Computed values

tetragonal Nb₂FePtSn₂ (I4̄2d, tetragonal), -1.5% biaxial strain in the (100) plane
functional: HSE06
average volume per atom: 18.3 A^3/atom

rhombohedral KNa₂Au₃SbP (R3m, rhombohedral), +1.6% biaxial strain in the (0001) plane
functional: GGA-PBEsol
average volume per atom: 24.8 A^3/atom

rhombohedral Mg₃Zn₂O₅ (R3̄m, rhombohedral), at 2 GPa
functional: GGA-PBEsol
average volume per atom: 9.4 A^3/atom

orthorhombic hafnium monoboride (Cmcm, orthorhombic)
functional: MS-B86bl
average volume per atom: 12.9 A^3/atom